First-principles data

DFT-r2SCAN predicts that the (001) surface of tetragonal Hf2Sb (I4/mmm) (14.2 Å thick layer) has a mean NN distance of 3.002 Å, a film thickness t from the outermost nuclear positions of 12.44 Å and a closest atom–atom distance of 2.981 Å.
DFT-PBEsol gives Au substituting for Cd in wurtzite-stannite Cu2CdGeS4 (Pmn21) (1 in 4) a substitution energy of 1.5 eV.
r²SCAN+D3(BJ)-ATM predicts that neutral interstitial copper (Cu_{i}) in monoclinic Li2MoOF5 (Cm) (27 atoms per supercell) has a M_tot per cell of 4 Bohr magnetons and a maximum site-projected spin moment of 1.028 Bohr magnetons.
r²SCAN+SOC predicts that the (11-20) surface of hexagonal BaPdP (P6_3/mmc) (10.4 Å thick layer) has a surface energy γ of 0.9 J m-2.